First-principles data

Task: estimate the DFT (PBEsol) result for TaNbN2 (P-6).
Answer: volume 11.2 Å3/atom

Task: estimate the r2SCAN+rVV10 result for BiSc3SeTe5 (Cm) (-1% biaxial strain parallel to (100)).
Answer: calculated E_g 0.87 eV

Q: What does DFT (PBEsol) give for Sr2SiN2F2 (P-3m1)?
A: The K_0 is 64 GPa.

Task: estimate the TM result for Pt2Ta2HfS10 (C2/m) (+0.75% biaxial strain parallel to (100)).
Answer: density of states within about 0.4 eV of the Fermi energy 0.306 states/eV per atom

Q: What does SCAN give for Sc2GeSe (R-3m)?
A: The volume is 20.8 Å3/atom.

Task: estimate the DFT (r2SCAN) result for Ba2SrAs2O8 (R-3m).
Answer: E_form -2.52 eV/atom

Q: What does PBEsol+D3(BJ) give for Rb2TeF4Br2 (I4/mmm)?
A: The calculated minimum vertical band gap is 2.318 eV.

Q: What does LAK give for CsNaMg2Sb2 (P-3m1) (remark: doubtful: it includes the strain energy of another functional's geometry)?
A: The E_form is -0.55 eV/atom.

Q: What does r2SCAN+D3(BJ) give for Mo2W2Se3S5 (Cm)?
A: The maximum zone-centre vibrational frequency of the computational cell is 442.9 1/cm and the energy of mixing ΔE_mix (reference states: MoWSe4 and MoWS4, both in space group P-6m2) is -2.186 meV per atom.

Q: What does OFR2 give for Au (gold) (uniaxial strain ∥ [001]: +3%)?
A: The density of states within about 0.2 eV of the Fermi energy is 0.282 states/eV per atom, the average electron speed at the Fermi level is 13.60 10⁵ m/s, the directionally averaged bare plasma frequency is 8.968 eV, the Drude plasma frequency for light polarized in the basal plane is 8.969 eV, the c-axis Drude plasma frequency is 8.964 eV and the directionally averaged resistivity–mean free path product is 8.423 10⁻¹⁶ Ω m².
Experiment gives unstrained Au (Fm-3m) a plasma energy of 8.6 eV (Drude model), a plasma energy of 9.06 eV (Drude fit to measured dielectric function) and a plasma energy of 9.02 eV (Drude fit to measurements, epsilon infinity taken as 1).

Q: What does PBEsol+D3(BJ) give for AlAgCs2Cl6 (Fm-3m) (using the Cs2KAlCl6 cell parameters)?
A: The calculated minimum vertical band gap is 2.127 eV.

Task: estimate the CAM-B3LYP result for Ba2AlTaO6 (Fm-3m) (+1.5% uniaxial strain along [001], other dimensions held).
Answer: calculated minimum vertical band gap 8.262 eV